First-principles data

Formula  Symmetry  Case  Theory  Remark  Result
cubic Mo  Im-3m, #229  [1-11] step on the (110) surface, unreconstructed, one layer high  RPBE on rescaled PBEsol geometries  the same calculation in r2SCAN+rVV10 missed its lab check  step formation energy per length (extrapolated to an isolated step from terraces 6.4 to 14.0 Å wide) 141.6 meV/Å
gaseous SiCl3OCH3  -  10 Pa in 100 Pa of N2  unimolecular rate theory on ωB97M(2)//PBE0-D3(BJ)  the same calculation in ωB97M-V missed its lab check on main-group rates  log10 of the total one-step unimolecular decomposition rate in s⁻¹ (100 °C) -35.6; log10 of the total one-step unimolecular decomposition rate in s⁻¹ (200 °C) -25.4; log10 of the total one-step unimolecular decomposition rate in s⁻¹ (300 °C) -18.6; log10 of the total one-step unimolecular decomposition rate in s⁻¹ (400 °C) -13.5; temperature at which the total one-step unimolecular decomposition rate reaches 0.01 s⁻¹ 780 °C
cubic diamond (C)  -  Zn_i center, neutral  r2SCAN + T-matrix and Boltzmann transport  this method missed its lab check; rough, as it's largely extrapolated to long waves  lattice thermal conductivity at 300 K (1e21 defects/cm³) 130 W/(m K)
orthorhombic TiSi  Pnma, #62  0.2 at.% excess Ti  PBEsol + transition-state theory with r2SCAN vibrations  the same calculation in r2SCAN missed its lab check on diffusion in compounds; leaves out a mechanism that could be faster; a lower path may exist  Arrhenius activation energy at 300 °C of the net-transport (not tracer) diffusivity of Ti (along a) 2.93 eV; log10 of the net-transport (not tracer) diffusivity of Ti in cm²/s at 100 °C (along a) -43.9; log10 of the net-transport (not tracer) diffusivity of Ti in cm²/s at 300 °C (along a) -30.0; log10 of the net-transport (not tracer) diffusivity of Ti in cm²/s at 400 °C (along a) -26.2
gas-phase dissociative ionization e⁻ + InMe(NCO) → InMe + NCO⁺ + 2 e⁻  -  -  r2SCAN-D4//ωB97X-D3(BJ)  not checked against measurements  thermochemical threshold energy at 0 K 14.44 eV
wurtzite AlN doped with B (25% of all cation sites), with the dopants restricted to alternating c-planes  -  stress-free, Al36B12N48 cell, single domain  r2SCAN meta-GGA  the same calculation in r2SCAN+rVV10 missed its lab check  piezoelectric constant d33 4.4 pm/V; piezoelectric constant d31 -1.7 pm/V; piezoelectric constant d15 -1.2 pm/V; piezoelectric constant d33,f of a clamped film (along c) 3.45 pm/V
gas-phase protolysis Rh(Me-amd)(CO)2 + HCOOH → Rh(HCOO)(CO)2 + HMe-amd  -  HMe-amd: N,N'-dimethylacetamidine, Me-amd: N,N'-dimethylacetamidinate  transition-state theory with Eckart tunneling on PW6B95-D3(BJ)//ωB97X-D3(BJ)  the same calculation in ωB97M-V missed its lab check on rates; overstated, as the saddle lies below the reactants  log10 of the rate constant in cm³ molecule⁻¹ s⁻¹ (100 °C, high-pressure limit) -17.7; log10 of the rate constant in cm³ molecule⁻¹ s⁻¹ (200 °C, high-pressure limit) -17.3; log10 of the rate constant in cm³ molecule⁻¹ s⁻¹ (300 °C, high-pressure limit) -16.9; log10 of the rate constant in cm³ molecule⁻¹ s⁻¹ (400 °C, high-pressure limit) -16.7
adsorbate-free Ir(111)  -  C atom (bonded to 2 H and 2 C; one of 2 alike) of intact adsorbed Ru(EtCp)2, coverage 0.98 per nm²  r2SCAN on r2SCAN+rVV10 geometries  partly dissociated, with a bond stretched by over 18%; at best metastable, as a reacted form is lower; the hole is probably overscreened in this small cell; a charge-transfer final state, so the main line may lie higher  Bader charge of C (with the core hole, counting its charge) -1.07 e; adsorbate's gain of Bader electrons with the core hole (which overstates the charge transfer) 0.44
aqueous etch step in which acetic acid breaks the Ta-O bond of the Ta2O5 model cluster TaO(OH)2-OTaO(OH)2  -  3 further explicit waters, etchant at 1 mol/L, a path on which the metal first binds the new group  ωB97M-V/C-PCM//B3LYP-D4  this method missed its lab check; includes the metal's uptake of water; the metal may hold too few waters; forms with a further bridge, which can be much lower, were left out  Gibbs energy of the reactant complex relative to the separated reactants (25 °C) -94.7 kJ/mol; Gibbs energy of the first transition state relative to the separated reactants (Ta-O forms, 25 °C) -101.0 kJ/mol; Gibbs energy of the first intermediate relative to the separated reactants (with the bond whole and a new group other than water on the metal, 25 °C) -152.9 kJ/mol; Gibbs energy of the second transition state relative to the separated reactants (H transfer, 25 °C) -137.4 kJ/mol; Gibbs energy of the second intermediate relative to the separated reactants (with the bond whole and a new group other than water on the metal, 25 °C) -139.0 kJ/mol; Gibbs energy of the third transition state relative to the separated reactants (Ta-O breaks, 25 °C) -62.9 kJ/mol
AlN  -  C_N-Va_N complex, charge -1, spin 1/2, about Cs symmetry, nucleus: Al with 4 N at 1.87 to 1.89 Å, 5.95 Å from the atom with the most spin  DD-PBE0 on HSE06 geometries  -  quadrupole coupling eQVzz/h of ²⁷Al 1.13 MHz; net spin on the atom (in its Voronoi cell) 0.009 electrons
isolated neutral Xe–W atom pair  -  lowest electronic state found, relative to the separate atoms  scalar-relativistic r2SCAN  not checked against measurements; lacks spin-orbit coupling, which matters here  interaction energy (3.25 Å apart) -0.014 eV
β-Si3N4  -  Au_Si center, in its lowest form at each charge  HSE06 hybrid DFT  not checked against measurements  relaxation volume (charge -3, Fermi level at the valence band top) 14.1 Å³; relaxation volume (charge -3, Fermi level at the conduction band bottom) 7.4 Å³; slope of the formation energy with tensile biaxial strain in the (001) plane (charge -3, Fermi level at the valence band top) -328 meV/%; slope of the formation energy with tensile strain under uniaxial stress along [100] (charge -3, Fermi level at the valence band top, minimum over orientations) -169 meV/%; slope of the formation energy with tensile strain under uniaxial stress along [100] (charge -3, Fermi level at the valence band top, maximum over orientations) 15 meV/%
bare Co(0001) substrate  -  ordered monolayer of the phosphonic acid C12H27O3P (R-PO(OH)2 → RPO3H* + ½ H2, R = dodecyl), 3.17 molecules per nm², 1 per cell  rev-vdW-DF2  not checked against measurements; uncertain by about 0.2 μB  change in the ferromagnetic slab's spin moment on coating 0.1 μB per molecule
F_O in amorphous In-Ga-Zn-O (In:Ga:Zn = 1:4:1)  -  at an O site originally bonded to Zn at 1.96 Å, Zn at 1.98 Å, Ga at 2.02 Å, In at 2.17 Å  HISS  a learned potential made the glass; not checked against measurements; one site in one model  reaction energy of filling the O vacancy (negative if favourable) (from ½F2, charge 0 when empty and +1 when filled, Fermi level at the conduction band minimum) -4.49 eV; reaction energy of filling the O vacancy (negative if favourable) (from ½F2, charge +2 when empty and +1 when filled, Fermi level at the conduction band minimum) -5.61 eV
monoclinic HfO2  P21/c  Si on Hf's site, charge +1, spin 1/2, about C1 symmetry, nucleus: O with 1 Si at 1.79 Å and 2 Hf at 2.39 to 2.51 Å, 2.19 Å from the atom with the most spin  HSE06 hybrid DFT  -  principal ¹⁷O hyperfine value (smallest in size) 12.3 MHz; principal ¹⁷O hyperfine value (middle in size) 12.7 MHz; principal ¹⁷O hyperfine value (largest in size) -207 MHz; core-polarization part of the isotropic ¹⁷O hyperfine coupling 63.0 MHz
gas-phase dissociative electron attachment e⁻ + HfMeF2 → HfMeF⁻ + F  -  -  CCSD(T)//ωB97X-D3(BJ)  not checked against measurements  thermochemical threshold energy at 0 K 6.16 eV
CH2-bridged OSG (SiCOH) with CH2 at 25% of the bridging sites (modeled as Si32C16O48H32)  -  reaction Si-C + HCl → Si-Cl + H-C of one molecule with one Si-C bond, at one 1.87 Å bond picked for a low transition state, with the attacked Si bonded to 2 O and 2 C, and the leaving C to 2 H and 2 Si at angles of 108°, 108° and 120° to the bond  PBE0-D3(BJ) on r2SCAN+rVV10 geometries  barely checked against measurements; the glass is a bond-switching model; probably about 0.2 eV too low, to judge by coupled cluster on molecules  transition-state energy (relative to the free gas and the empty glass) 1.15 eV; activation barrier (from the molecule's lowest state beside the bond) 1.46 eV
amorphous In-Ga-Zn oxide (In:Ga:Zn = 2:2:1)  -  O atom (bonded to 2 In and 1 Ga at 1.88 to 2.19 Å), defect-free, quenched sample 6  r2SCAN meta-GGA  such values missed their lab check; a learned potential made the glass  quadrupole coupling C_Q of ¹⁷O 4.74 MHz; field-gradient asymmetry η 0.60
WOCl4 on the 2×1 reconstructed Si(100) surface terminated by one Cl per dimer atom  -  coverage 0.85 per nm², intact  ωB97M-V//r2SCAN+rVV10  not checked against measurements  adsorption energy (negative if bound) -0.52 eV
isolated neutral He–Ru atom pair  -  lowest electronic state found, relative to the separate atoms  scalar-relativistic Hartree-Fock  not checked against measurements  interaction energy (2.2 Å apart) 0.410 eV; interaction energy (2.4 Å apart) 0.274 eV; interaction energy (2.6 Å apart) 0.184 eV; interaction energy (2.8 Å apart) 0.122 eV; interaction energy (3 Å apart) 0.081 eV
amorphous In-Ga-Zn oxide (In:Ga:Zn = 1:1:4)  -  In atom (with a share of the trapped electrons; neighbours O at 2.16, 2.24 and 2.33 Å; nearest metal Zn at 2.65 Å; 4.11 Å from the defect) at an O vacancy holding one H (charge -1; as H on metal; the missing O was bonded to 1 Ga and 3 Zn; nearest metals Ga at 1.7 Å, Zn at 2.0 Å, Zn at 2.5 Å, Zn at 2.6 Å and Zn at 3.3 Å)  HSE06 on r2SCAN geometries  such values missed their lab check, which had only other elements; a learned potential made the glass; it may ionize in a larger cell; metals trap two of the electrons, and in HSE06 such forms are almost never as stable as charge +1; includes a lasting rearrangement of the glass  quadrupole coupling C_Q of ¹¹⁵In -388 MHz; field-gradient asymmetry η 0.13
the gas-phase dissociation BMe2(OAc)⁺ → BMe2 + OAc⁺ (rearranged)  -  -  ωB97M-V//ωB97X-D3(BJ)  not checked against measurements  dissociation energy at 0 K 4.00 eV
Pca2₁ Hf0.5Zr0.5O2 with 6.25% Si on the cation sites  -  clamped to the polar phase's (111) plane at -2% biaxial strain, in its own lowest orientation, one quasi-random Hf15Zr15Si2O64 cell  r2SCAN+rVV10  not checked against measurements  shortest edge of the pseudocubic cell 4.975 Å; middle edge of the pseudocubic cell 5.011 Å; longest edge of the pseudocubic cell 5.262 Å
near-interface V_O, SiO2 on the polar faces of GaN  -  0.7 Å into the amorphous SiO2 from interface 1, the Ga face, (0001), of GaN against SiO2  r2SCAN meta-GGA  one site in one model; one charge is only metastable; includes a wider rearrangement of the stack; the same calculation in HSE06 missed its lab check  transition level above valence band of GaN (-1/-2) 3.31 eV
wurtzite-structure (B4) CoO(0001) with 5.7 bridging OH per nm², standing in for the native oxide of cobalt  -  reaction MoCl5 → MoCl4* + Cl*, 1.40 nm² cell, gas at 10 Pa  transition-state theory on r2SCAN+rVV10  this method missed its lab check on sticking probabilities; a higher saddle may lie on the way; a lower path may exist; its electronic state is in doubt; other bonds change too  log10 of the reverse rate constant in s⁻¹ (250 °C) 9.7
the asymmetric 46.4° grain boundary (12 -11 5)/(16 -3 -5) (Σ29) in CsCl-type RhAl  -  -  r2SCAN meta-GGA  -  excess volume per area 0.41 Å; shortest Al-Al distance 2.60 Å; shortest Al-Rh distance 2.36 Å; shortest Rh-Rh distance 2.67 Å
a single Rh adatom on bare TiN(111), ending in Ti  -  -  r2SCAN+rVV10  this method missed its lab check on metal adatoms; the slab's magnetism may be an artefact  adsorption energy from the free atom (negative if bound) -6.167 eV
InGaZnO4  P2/m  interstitial N, with its cations ordered, net spin 1 μB at charge +2 and 2 μB at charge +1, in a metastable form at charge +2  DD-r2SCAN  one charge is never the lowest (negative U); from an extrapolated curve; such values missed their lab check  relaxation energy (charge +2, from the geometry of charge +1) 1.61 eV; Huang Rhys factor (charge +2, from the geometry of charge +1) 53
the reaction CHCCHCCCHCO* → CHCCHCCCH* + CO* on Ru(10-11)  -  -  harmonic transition-state theory on RPBE//rev-vdW-DF2  -  log10 of the forward rate constant in s⁻¹ (200 °C) 3.8; log10 of the forward rate constant in s⁻¹ (300 °C) 5.5; log10 of the forward rate constant in s⁻¹ (400 °C) 6.7; log10 of the backward rate constant in s⁻¹ (300 °C, per site at unit coverages) 0.6
amorphous oxide with a metal composition of In:Ga:Zn = 2:1:1  -  In atom (neighbours O at 2.14, 2.16, 2.19 and 2.20 Å; H at 1.95 Å; nearest metal Zn at 2.86 Å; 1.84 Å from the defect) with the most spin in its sphere at an O vacancy holding one H (charge 0; as H on metal; the missing O was bonded to 3 In and 1 Zn; nearest metals In at 1.8 Å, Zn at 2.1 Å, In at 2.2 Å, In at 2.4 Å and Ga at 3.3 Å)  LAK on r2SCAN geometries  not checked against measurements; a learned potential made the glass; it may ionize in a larger cell; the isotropic part lacks core polarization; this form is never the stable one in HSE06  isotropic ¹¹⁵In hyperfine coupling 1677 MHz; principal ¹¹⁵In hyperfine value (smallest in size) 1592 MHz; principal ¹¹⁵In hyperfine value (middle in size) 1600 MHz; principal ¹¹⁵In hyperfine value (largest in size) 1839 MHz
gaseous Si(NsBu2)  -  name: (di-sec-butylamido)silicon  ωB97M-V//ωB97X-D3(BJ)  -  change in the cation's energy on relaxing from the neutral's geometry -0.31 eV
α-cristobalite SiO2(101) with 4.9 F atoms per nm²  -  ligand transfer F* + Hacac → acac* + HF, which hands acac to a top Si atom (originally bonded to 3 O and 1 F), 1.63 nm² cell  r2SCAN+rVV10  this method missed its lab check on barriers; the product has a lower form  overall barrier (largest rise from any state to a later one, desorption included) 1.44 eV